DFT results

Q: What does PBEsol give for a P substitutional on O (site 2 of 3) in WBa$_2$O$_3$F$_4$ (#9) (1-in-12 replacement)?
A: The total spin moment per cell is 1 Bohr magnetons and the maximum local spin moment is 0.341 Bohr magnetons.

Q: What does PBEsol give for a Cu substitutional on Cd in ordered Mg$_{0.5}$Cd$_{0.25}$Zn$_{0.25}$O (#121) (1-in-8 replacement)?
A: The total spin moment per cell is 1 Bohr magnetons and the maximum local spin moment is 0.576 Bohr magnetons.

Task: estimate the PBEsol result for a P substitutional on S in AlCuSSe (#24) (1-in-8 replacement) (remark: doubtful: the moment doesn't fit the electron count, so bands are partly filled on this k-mesh).
Answer: total spin moment per cell 0.815 Bohr magnetons and maximum local spin moment 0.117 Bohr magnetons

Task: estimate the optB88-vdW result for a Si substitutional on Al in AlB$_2$N$_3$ (#186) (doped with 12.5% silicon).
Answer: total spin moment per cell 1 Bohr magnetons and maximum local spin moment 0.202 Bohr magnetons

Q: What does vdW-DF-cx give for a Fe substitutional on W in WO$_3$ (#113) (1-in-8 replacement)?
A: The total spin moment per cell is 3.999 Bohr magnetons and the maximum local spin moment is 1.834 Bohr magnetons.

Q: What does PBEsol give for an As substitutional on S (site 1 of 2) in CdS (#59) (1-in-12 replacement) (remark: doubtful)?
A: The total spin moment per cell is 0.331 Bohr magnetons and the maximum local spin moment is 0.088 Bohr magnetons.

Task: estimate the HSE06 result for a neutral vacant Zn site in Ga$_2$ZnIr$_4$Fe (#123) (supercell of 32 atoms).
Answer: total spin moment per cell 17.87 Bohr magnetons and maximum local spin moment 3.671 Bohr magnetons

Q: What does PBEsol+D3(BJ) give for a neutral vacant Bi site in BiAlMg$_2$O$_6$ (#146) (supercell of 40 atoms)?
A: The total spin moment per cell is 5.003 Bohr magnetons and the maximum local spin moment is 0.573 Bohr magnetons.

Task: estimate the PBEsol result for a Cl substitutional on Te (3-fold site) in a sheet of As$_2$Te$_3$ (doped with 8.33% chlorine) (remark: doubtful: the moment doesn't fit the electron count, so bands are partly filled on this k-mesh).
Answer: total spin moment per cell 0.543 Bohr magnetons and maximum local spin moment 0.040 Bohr magnetons

Q: What does PBEsol give for BaRh4SO7 (Cm) (close pair) (remark: doubtful)?
A: The total spin moment per cell is 0.241 Bohr magnetons and the maximum local spin moment is 0.093 Bohr magnetons.

Task: estimate the r²SCAN result for the neutral Ca self-interstitial in Sn$_2$Ca$_6$NF (#225) (supercell of 30 atoms) (remark: doubtful: the moment doesn't fit the electron count, so bands are partly filled on this k-mesh).
Answer: total spin moment per cell 1.556 Bohr magnetons and maximum local spin moment 0.160 Bohr magnetons

Q: What does r²SCAN give for a Ge substitutional on Se in wurtzite ZnSe (#186) (1-in-18 replacement)?
A: The total spin moment per cell is 2 Bohr magnetons and the maximum local spin moment is 0.448 Bohr magnetons.